{"formula": "4H-SiC", "case": "Ni_Si center, 4H polytype, charge -1, spin 3/2, on the hexagonal site of Si, about C3v symmetry, nucleus: C with 4 Si at 1.88 to 1.90 Å, 4.77 Å from the atom with the most spin, mean of 3 alike", "xc": "DD-PBE0 on HSE06 geometries", "isotropic ¹³C hyperfine coupling a [MHz]": 2.58, "axial ¹³C hyperfine coupling b (A∥ = a + 2b) [MHz]": 0.53, "net spin on the atom (in its Voronoi cell) [electrons]": 0.013}
{"formula": "N_O in amorphous In-Ga-Zn-O (In:Ga:Zn = 1:1:2)", "case": "parent site O, CN = 4: Ga (1.88 Å), Zn (2.02, 2.07, 2.08 Å)", "xc": "DFT (r2SCAN)", "remark": "a learned potential made the glass; not checked against measurements, and a related check on crystals missed; one site in one model; may include the glass's own relaxation; includes a lasting rearrangement of the glass", "transition level above valence band (+1/-1) [eV]": 0.04}
{"formula": "clean ruthenium (0001) surface", "case": "reaction [C5H7O2]* + HfCp2Cl2 → Cl* + [C5H7O2]Hf(C5H5)2Cl* (HfCp2Cl2 = dichlorobis(cyclopentadienyl)hafnium) at a full inhibitor layer of acetylacetone (enol) (bound by Hacac → C5H7O2* + ½ H2; 2.5 per nm²), 1.57 nm² supercell, gas pressure 10 Pa", "xc": "transition-state theory on rev-vdW-DF2//r2SCAN+rVV10", "remark": "not checked against measurements; an unconfirmed saddle; the product can fall back, so it assumes a further step that takes 1 s; with estimated vibrations", "log10 of the net rate per site in s⁻¹, ignoring competing reactions (150 °C)": -4.3, "log10 of the net rate per site in s⁻¹, ignoring competing reactions (250 °C)": -4.1, "log10 of the net rate per site in s⁻¹, ignoring competing reactions (350 °C)": -5.4}
{"formula": "Ni3Si", "sg": "Pm-3m", "case": "shear displacement of 1/2[1-10] across the (111) slip plane, interlayer distance across the slip plane: 2.00 Å", "xc": "LDA on r2SCAN geometries", "remark": "not checked against measurements", "unstable stacking fault energy (relaxed only along the normal) [mJ/m²]": 1111, "fault energy after the whole slip (relaxed only along the normal) [mJ/m²]": 739}
{"formula": "amorphous SiO2 with a surface OH density of 4.1 nm⁻²", "case": "F atom (bonded to Ta; F-Ta 1.84 Å) of intact adsorbed TaF5, adsorbed at a surface density of 0.69 × 10¹⁴ per cm²", "xc": "PBEsol ΔSCF on r2SCAN+rVV10 geometries", "remark": "its lab check passed, but had no case like this; one small patch, and a learned potential made the glass; the surface is metastable, as it has a lower form", "core-level F 1s binding energy (from the vacuum level of the adsorbate-free surface, calibrated to one measured line) [eV]": 692.01}
{"formula": "rutile TiO2 supercell (8 formula units) with 2 Ga substituting for Ti and 2 Cl for O", "case": "lowest-energy configuration in the search, zero-stress geometry, symmetry Cm", "xc": "DD-PBE0 on r2SCAN+rVV10 geometries", "remark": "not checked against measurements", "calculated band gap [eV]": 3.87}
{"formula": "clean copper (111) surface", "case": "reaction Zr(NMe2)4 → C8H23N4Zr* + H* (by C-H scission; Zr(NMe2)4 = tetrakis(dimethylamido)zirconium) at a full inhibitor layer of acetic acid (bound by AcOH → C2H3O2* + ½ H2; 6.7 per nm²), 1.48 nm² periodic slab model", "xc": "optB88-vdW//r2SCAN+rVV10", "remark": "not checked against measurements; the inhibitors move aside, over an unknown barrier", "reaction energy (from the separated reactants to the adsorbed products) [eV]": -0.44}
{"formula": "clean surface of amorphous HfO2", "case": "top Hf atom (originally bonded to 5 O) carrying 2 CF3COO (the surface has 2 H on its O atoms), in-plane supercell area: 1.19 nm2", "xc": "r2SCAN+rVV10", "remark": "a state may be metastable; one patch of a glass that a learned potential made", "Bader charge of the Hf atom [e]": 2.77, "total Bader charge of the ligands [e]": -1.60, "outward displacement of the Hf atom [Å]": 0.25, "length of the Hf atom's shortest bond to the surface [Å]": 2.07, "number of the Hf atom's remaining bonds to the surface": 5}
{"formula": "a-InGaZnO4 obtained at a quenching rate of 3 K ps⁻¹", "case": "Ga atom (bonded to 4 O; 2.91 Å from the defect) at an O vacancy holding two H (charge 0; as two H on metals; the missing O was bonded to 2 In and 1 Ga; nearest metals Ga at 1.9 Å, In at 2.0 Å, In at 2.5 Å, Zn at 3.1 Å and Ga at 3.4 Å)", "xc": "LAK on r2SCAN geometries", "remark": "such values missed their lab check; a learned potential made the glass; the sign means little, as η is near 1", "quadrupole coupling C_Q of ⁷¹Ga [MHz]": 24.0}
{"formula": "the gas-phase ion-pair formation e⁻ + ReF4 → ReF3⁺ + F⁻ + e⁻", "xc": "PBE0-D3(BJ)//ωB97X-D3(BJ)", "remark": "not checked against measurements", "thermochemical threshold energy at 0 K [eV]": 10.26}
{"formula": "clean (100)-oriented TiN surface", "case": "MoO2Cl2 adsorbed on a full inhibitor layer of 1-hexyne (bound by BuCCH → C6H9* + ½ H2; 5.6 per nm²), less one molecule per cell,, 1.78 nm² periodic slab model", "xc": "transition-state theory on optB88-vdW//r2SCAN+rVV10", "remark": "not checked against measurements; it binds more strongly between the inhibitors; with estimated vibrations", "Arrhenius activation energy of molecular desorption (400 °C) [eV]": 0.64, "log10 of the rate constant of molecular desorption in s⁻¹ (250 °C)": 10.3, "log10 of the rate constant of molecular desorption in s⁻¹ (400 °C)": 11.7, "log10 of the rate constant of molecular desorption in s⁻¹ (550 °C)": 12.5}
{"formula": "gas-phase dissociative ionization e⁻ + WO(OMe)2 → W(OMe)2 + O⁺ + 2 e⁻", "xc": "ωB97M-V//ωB97X-D3(BJ)", "remark": "not checked against measurements; a ground state's spin is unsure", "thermochemical threshold energy at 0 K [eV]": 21.01}
{"formula": "dissociative electron ionisation of an isolated CClBrI2 molecule giving neutral CClBrI, I⁺ and 2 outgoing electrons", "xc": "B2GP-PLYP-D3(BJ)//ωB97X-D3(BJ)", "remark": "this method's mean absolute error is over its lab check's limit", "thermochemical threshold energy at 0 K [eV]": 11.92}
{"formula": "oxygen interstitial (O_i) in a-In-Ga-Zn-O with In:Ga:Zn = 3:2:1", "case": "local structure when q = 0: peroxide unit, O–Ga/O–In = 1.86/2.18 Å for one O and 2.16/2.17 Å for the other", "xc": "DFT (r2SCAN)", "remark": "a learned potential made the glass; not checked against measurements, and a related check on crystals missed; one site in one model", "transition level above valence band (0/-2) [eV]": 0.85}
{"formula": "gas-phase reaction Cu(dmap)2 + H2 → CuH(dmap) + Hdmap", "case": "dmap: 1-dimethylamino-2-propoxo", "xc": "ωB97M(2)//PBE0-D3(BJ)", "remark": "not checked against measurements", "reaction enthalpy at 298 K [kJ/mol]": 130.3}
{"formula": "gaseous SiH(OMe)", "case": "name: hydrido(methoxo)silicon", "xc": "ωB97M-V//ωB97X-D3(BJ)", "change in the cation's energy on relaxing from the neutral's geometry [eV]": -0.54, "change in the anion's energy on relaxing from the neutral's geometry [eV]": -0.13}